DFT results

| compound | symmetry | system | theory | remark | ΔE<sub>sub</sub> [eV] |
|---|---|---|---|---|---|
| SrCuSF | #129 | Br-for-F substitution, 1 out of 8 | PBEsol | - | 4.71 |
| Os<sub>2</sub>B<sub>3</sub> | #194 | Ag-for-Os substitution, 1 out of 16 | PBEsol | doubtful | 3.79 |